Simulation summary

Task: estimate the r2SCAN+rVV10//rev-vdW-DF2 result for *MoBr₂ → *MoBr + *Br over Mo(321) (remark: this method puts whole depositions too far uphill).
Answer: reaction energy at infinite separation of the adsorbed species -0.35 eV

Q: What does RPBE//rev-vdW-DF2 give for the reaction Ru(C2H5)* + O* → Ru(C2H4)* + OH* on Ru(10-15) (remark: this method puts whole depositions too far uphill)?
A: The reaction energy at infinite separation of the adsorbed species is -0.03 eV.